Computed values

Task: estimate the r2SCAN result for TiV in #221.
Answer: bulk modulus K 121 GPa

Task: estimate the r²SCAN+U+rVV10 result for V₂WO₇ in #194.
Answer: volume per atom 11.6 Å^3/atom

Q: What does r²SCAN+rVV10 give for CsRb₃CaCr₃Br₆Cl₆ in #148?
A: The modulus of rigidity (G) is 17 GPa and the modulus of elasticity is 44 GPa.

Task: estimate the r²SCAN+rVV10 result for Al2HfTe5 in C2/m.
Answer: volume per atom 32.3 Å^3/atom